Simulation summary

With HSE, we obtain for a Si atom (bonded to 1 F at 1.61 Å and 3 Si at 2.31 to 2.42 Å; bonded to the added F; 1.5 Å into the Si from the interface) at an O vacancy with added 2 F (charge 0; 0.4 Å into the amorphous SiO2 from the interface) in a stack of structural model 2 of SiO2 on (001)-oriented Si (remark: one small model of the interface) a ground-state intrinsic atomic orbital charge q_IAO of Si of 0.66 e. Calculations on a Si atom (bonded to 4 O at 1.62 to 1.63 Å; 5.8 Å into the amorphous SiO2 from the interface) in a stack of (11-20) 4H-SiC with a nitrided SiO2 dielectric with HSE (remark: one small model of the interface) yield a ground-state intrinsic atomic orbital charge q_IAO of Si of 1.85 e.